{"formula": "magnesium zinc selenide (MgZn7Se8)", "sg": "F-43m, #216", "case": "interstitial fluorine atom (F_i), chemically ordered alloy", "xc": "r²SCAN", "QTAIM charge of the F atom with the defect in the +1 charge state [e]": -0.84, "QTAIM charge of the F atom with the defect in the -1 charge state [e]": -0.89}